Simulation summary

[Zn(NH₃)₂(H₂O)₄]²⁺(aq) + NH₃(aq) ⇌ [Zn(NH₃)₃(H₂O)₃]²⁺(aq) + H₂O by r2SCAN-D4/SMD//B3LYP-D4 with 12 explicit outer waters (remark: the same calculation in ωB97M-V/SMD missed its lab check; the method's mean absolute error on like measurements is 1.9 log units) → log stability constant (log₁₀ K) at 25 °C 2.1
aqueous-phase conversion of [CeF(H₂O)₇]³⁺ to [CeF₂(H₂O)₆]²⁺ by coordination of F⁻ and loss of H₂O by ωB97M-V/SMD//B3LYP-D4 with 12 explicit outer waters (remark: this method missed its lab check; the method's mean absolute error on like measurements is 1.8 log units) → log stability constant (log₁₀ K) at 25 °C 6.2, standard Gibbs free energy change for the reaction at 25 °C -35.5 kJ/mol
aqueous equilibrium [HfCl2(H2O)5]²⁺ + Cl⁻ ⇌ [HfCl3(H2O)5]⁺ by ωB97M-V/SMD//B3LYP-D4 with 12 explicit outer waters plus a DLPNO-CCSD(T) correction found without them (remark: the same calculation in ωB97M-V/SMD missed its lab check; the method's mean absolute error on like measurements is 2.3 log units) → log stability constant (log₁₀ K) at 25 °C -5.6
reaction of [Au(H₂O)₄]³⁺ with C₆H₅N₃ in water to yield [Au(C₆H₅N₃)(H₂O)₃]³⁺ and H₂O, ligand, in any protonation state: benzotriazole by PBE0-D3(BJ)/SMD//B3LYP-D4 with no outer waters (remark: the same calculation in ωB97M-V/SMD missed its lab check; the method's mean absolute error on like measurements is 8.8 log units) → log stability constant (log₁₀ K) at 25 °C 13.8
reaction [Al(H₂O)₆]³⁺ + C₇H₄O₃²⁻ ⇌ [Al(C₇H₄O₃)(H₂O)₄]⁺ + 2 H₂O in aqueous solution, ligand, in any protonation state: salicylate by PBE0-D3(BJ)/SMD//B3LYP-D4 with no outer waters (remark: the same calculation in ωB97M-V/SMD missed its lab check; the method's mean absolute error on like measurements is 8.8 log units) → log stability constant (log₁₀ K) at 25 °C 34.8
solution-phase equilibrium C₄H₅NO₄²⁻ + [Co(H₂O)₆]²⁺ ⇌ [Co(C₄H₅NO₄)(H₂O)₃]⁰ + 3 H₂O (solvent: water), ligand, in any protonation state: iminodiacetate by r2SCAN-D4/SMD//B3LYP-D4 with 12 explicit outer waters (remark: the same calculation in ωB97M-V/SMD missed its lab check; the method's mean absolute error on like measurements is 1.9 log units; a structure keeps a stray imaginary mode) → log stability constant (log₁₀ K) at 25 °C 14.7
the aqueous equilibrium [Ga(H2O)6]³⁺ + NO2⁻ ⇌ [Ga(NO2)(H2O)5]²⁺ + H2O, ligand, in any protonation state: nitrite by LC-ωPBE-D3(BJ)/SMD//B3LYP-D4 with no outer waters (remark: the same calculation in ωB97M-V/SMD missed its lab check; the method's mean absolute error on like measurements is 8.8 log units) → log stability constant (log₁₀ K) at 25 °C 6.8
conversion of aqueous [Fe(H₂O)₆]²⁺ to [Fe(C₃H₄N₂)(OH)(H₂O)₄]⁺ by uptake of C₃H₃N₂⁻ and loss of H₂O, ligand, in any protonation state: imidazole by PBE0-D3(BJ)/SMD//B3LYP-D4 with 12 explicit outer waters (remark: the same calculation in ωB97M-V/SMD missed its lab check; the method's mean absolute error on like measurements is 2.2 log units) → log stability constant (log₁₀ K) at 25 °C 10.9
Fe(CN)₃(H₂O)₃(aq) + CN⁻ = Fe(CN)₄(H₂O)₂⁻ + H₂O, ligand, in any protonation state: cyanide by ωB97M-V/C-PCM//B3LYP-D4 with no outer waters (remark: the same calculation in ωB97M-V/SMD missed its lab check) → log stability constant (log₁₀ K) at 25 °C 13.6
[Cu(C₃H₄N₂)(H₂O)₅]²⁺(aq) + C₃H₄N₂(aq) ⇌ [Cu(C₃H₄N₂)₂(H₂O)₄]²⁺(aq) + H₂O, ligand, in any protonation state: pyrazole by PBE0-D3(BJ)/SMD//B3LYP-D4 with no outer waters (remark: the same calculation in ωB97M-V/SMD missed its lab check; the method's mean absolute error on like measurements is 8.8 log units) → log stability constant (log₁₀ K) at 25 °C 4.1
aqueous equilibrium [TeF5]⁻ + F⁻ ⇌ [TeF6]²⁻ by ωB97M-V/C-PCM//B3LYP-D4 with no outer waters (remark: the same calculation in ωB97M-V/SMD missed its lab check) → log stability constant (log₁₀ K) at 25 °C -3.1
the aqueous equilibrium [AlF(H2O)5]²⁺ + F⁻ ⇌ [AlF2(H2O)4]⁺ + H2O by ωB97M-V/SMD//B3LYP-D4 with 12 explicit outer waters plus a DLPNO-CCSD(T) correction found without them (remark: the same calculation in ωB97M-V/SMD missed its lab check; the method's mean absolute error on like measurements is 2.3 log units) → log stability constant (log₁₀ K) at 25 °C 7.0
[Ru(H₂O)₆]³⁺ + C₄H₄NO₂⁻ ⇌ [Ru(C₄H₄NO₂)(H₂O)₅]²⁺ + H₂O in water, ligand, in any protonation state: succinimidate by ωB97M-V/C-PCM//B3LYP-D4 with no outer waters (remark: the same calculation in ωB97M-V/SMD missed its lab check) → log stability constant (log₁₀ K) at 25 °C 34.0
ligand-exchange equilibrium [Ga(H₂O)₆]³⁺ + C₃H₆NO₂⁻ ⇄ [Ga(C₃H₆NO₂)(H₂O)₄]²⁺ + 2 H₂O in aqueous medium, ligand, in any protonation state: L-alaninate by ωB97M-V/C-PCM//B3LYP-D4 with no outer waters (remark: the same calculation in ωB97M-V/SMD missed its lab check) → log stability constant (log₁₀ K) at 25 °C 30.5
the aqueous equilibrium [Ag(H2O)4]⁺ + C2H2N3⁻ ⇌ [Ag(C2H2N3)(H2O)] + 3 H2O, ligand, in any protonation state: 1,2,4-triazole by PBE0-D3(BJ)/SMD//B3LYP-D4 with 12 explicit outer waters (remark: the same calculation in ωB97M-V/SMD missed its lab check; the method's mean absolute error on like measurements is 2.2 log units) → log stability constant (log₁₀ K) at 25 °C 7.4
the aqueous equilibrium [Pb(H2O)6]²⁺ + Cl⁻ ⇌ [PbCl(H2O)3]⁺ + 3 H2O by r2SCAN-D4/SMD//B3LYP-D4 with 12 explicit outer waters (remark: the same calculation in ωB97M-V/SMD missed its lab check; the method's mean absolute error on like measurements is 1.9 log units) → log stability constant (log₁₀ K) at 25 °C 3.1